Calculated properties

HfZrSSe3 (P3m1), As substituting for Se (site 1 of 3), 1 in 12
functional: r²SCAN+rVV10
remark: doubtful
net magnetic moment of the simulation cell (spin only): 0.313 Bohr magnetons
largest local magnetic moment (spin contribution): 0.063 Bohr magnetons

CrNaSe2 (R-3m), Cd on the Na site, substitution level 1/7
functional: r2SCAN
net magnetic moment of the simulation cell (spin only): 22 Bohr magnetons
largest local magnetic moment (spin contribution): 3.280 Bohr magnetons

ordered PbHf0.5Ti0.5O3 (I4mm), Sb on the Pb site, substitution level 1/8
functional: AM05
remark: doubtful: the moment doesn't fit the electron count, so bands are partly filled on this k-mesh
net magnetic moment of the simulation cell (spin only): 0.707 Bohr magnetons
largest local magnetic moment (spin contribution): 0.393 Bohr magnetons

Cs3La3Si2I4 (Cc), Hf substituting for La (site 1 of 3), 1 in 6
functional: PBE
net magnetic moment of the simulation cell (spin only): 1 Bohr magnetons
largest local magnetic moment (spin contribution): 0.136 Bohr magnetons